r²SCAN run on V3SiN in Cmcm finished: bulk modulus = 237 GPa
HSE06 run on ScNbN2 in P63/mmc finished: theoretical least direct gap = 0.43 eV
r²SCAN run on Nb3Sr2Li2O10 in I4/mmm finished: density = 5.03 g/cm³, energy above competing phases = 10 meV/atom, cohesive energy = 6.19 eV/atom, states at Fermi level = 0.18 per eV per atom
r²SCAN+rVV10 run on Ta3Te4 in P63/m finished: theoretical band gap = 0.00 eV
r²SCAN+rVV10 run on Ti2ScN2 in R-3m finished: net magnetic moment = 0.00 μB per atom
r²SCAN run on Hf24LiSi15 in Imm2 finished: volume = 18.0 Å³ per atom
r²SCAN run on NaGeSbO5 in C2/c, (22-1) surface finished: surface energy = 1.55 J/m²
r²SCAN+rVV10 with independent particles and G0W0's gap, at long wavelengths run on K2Se2O7 in C2/c, gap: G0W0, wavelength: 589, thickness: 500 finished: long-wave refractive index by independent particles = 1.60, long-wave birefringence by independent particles = 0.017
HSE06 run on NdSI in R-3m (remark: 4f levels left out) finished: theoretical least direct gap = 3.59 eV, theoretical band gap with spin-orbit coupling = 3.17 eV
r²SCAN+U run on W8CoLu7O32 in C2 finished: largest atomic moment = 2.61 μB, magnetisation = 0.02 T, lead of parallel spins over the best other order = -18 meV per magnetic atom
r²SCAN run on TaW4Mo4 in I4/mmm finished: theoretical band gap = 0.00 eV
r²SCAN run on AuCs3Ge4 in Pmmn finished: shear modulus = 9 GPa, Young's modulus = 24 GPa
HSEsol run on Cs16Ag7Nd8SnBr48 in Fm-3m finished: formation energy = -1.72 eV per atom
r²SCAN+rVV10 run on Ir4YCa in F-43m finished: shear modulus = 79 GPa, Young's modulus = 211 GPa
r²SCAN run on Mn2SrP2 in I4/mmm finished: formation energy = -1.00 eV per atom
r²SCAN+rVV10 run on ordered Mg0.5Cd0.5Te (1 0 0) surface in P-4m2 finished: semilocal electron affinity = 3.83 eV, semilocal ionisation energy = 5.85 eV